Calculated properties

Ir1 Rh4 Ta5 (P4/mmm)
functional: r2SCAN
average Ta Bader charge: 1.13 e
average Rh Bader charge: -1.09 e
average Ir Bader charge: -1.30 e

K3InV2O8 (P-3m1)
functional: r2SCAN
average K Bader charge: 0.87 e
average In Bader charge: 2.07 e
average V Bader charge: 2.24 e
average O Bader charge: -1.14 e

Cl6 In2 Pu1 (P21/c)
functional: r2SCAN+U
average In Bader charge: 0.84 e
average Pu Bader charge: 2.27 e
average Cl Bader charge: -0.66 e

Fe4 Mo1 V5 (P4/mmm)
functional: r2SCAN
average V Bader charge: 0.76 e
average Mo Bader charge: -0.69 e
average Fe Bader charge: -0.78 e

Al1 Au2 Cu1 (P4/mmm)
functional: r2SCAN
average Au Bader charge: -1.10 e
average Cu Bader charge: 0.33 e
average Al Bader charge: 1.87 e

C11H11BrN2O2S (P-1)
functional: r2SCAN+rVV10
average C Bader charge: 0.29 e
average H Bader charge: 0.13 e
average O Bader charge: -1.16 e
average N Bader charge: -1.30 e
average S Bader charge: 0.25 e
average Br Bader charge: -0.03 e

Br4 Pt1 Sr1 (I-4m2)
functional: r2SCAN+rVV10
average Sr Bader charge: 1.61 e
average Pt Bader charge: 0.31 e
average Br Bader charge: -0.48 e

Ag1 S2 Tm1 (I41md)
functional: r2SCAN
average Ag Bader charge: 0.46 e
average Tm Bader charge: 2.00 e
average S Bader charge: -1.23 e

YSc2Ga4 (I4/mmm)
functional: r2SCAN
average Y Bader charge: 1.59 e
average Sc Bader charge: 1.40 e
average Ga Bader charge: -1.10 e

Nb1 O6 Sb1 Ti1 (P-1)
functional: r2SCAN
average Ti Bader charge: 2.36 e
average Nb Bader charge: 2.88 e
average Sb Bader charge: 2.03 e
average O Bader charge: -1.21 e

HfN (P63/mmc)
functional: r2SCAN
average Hf Bader charge: 1.92 e
average N Bader charge: -1.92 e

alpha-platinum(IV) oxide (P63mc)
functional: r2SCAN+rVV10
average Pt Bader charge: 1.60 e
average O Bader charge: -0.80 e

Al3 Ru4 Si1 (P4/mmm)
functional: r2SCAN
average Ru Bader charge: -1.77 e
average Al Bader charge: 2.09 e
average Si Bader charge: 0.81 e

Cl6 Pu1 Ti1 (C2/m)
functional: r2SCAN+U+rVV10
average Pu Bader charge: 2.05 e
average Ti Bader charge: 1.93 e
average Cl Bader charge: -0.66 e

Br6 Cr1 H2 (C2/c)
functional: r2SCAN+U+rVV10
average Cr Bader charge: 1.48 e
average H Bader charge: 0.19 e
average Br Bader charge: -0.31 e

Ca2 Co1 Ir1 N2 (Pmmm)
functional: r2SCAN
average Ca Bader charge: 1.45 e
average Co Bader charge: 0.23 e
average Ir Bader charge: -0.20 e
average N Bader charge: -1.47 e